compound & symmetry & theory & formation enthalpy [eV per atom] \\
\hline
hexagonal Mg$_2$PdAl & P6$_3$/mmc, No. 194 & DFT (PBEsol) & -0.5 \\